DFT results

Within r2SCAN, Pt₅BeSi₂ [P4/nmm] is found to have an elastic shear modulus of 78 GPa and a Young's modulus of elasticity of 209 GPa.

Within r2SCAN, MoSi₂CN₃ [R3m] is found to have an elastic shear modulus of 62 GPa and a Young's modulus of elasticity of 154 GPa.